Simulation summary

AgO₃S (#12)
functional: r²SCAN+D3(BJ)
mean distance from the S site to its 3 nearest neighbours: 1.510 Å

Pt5PdS12 (C2/m)
functional: r²SCAN+D3(BJ)
mean distance from the S site to its 3 nearest neighbours: 2.385 Å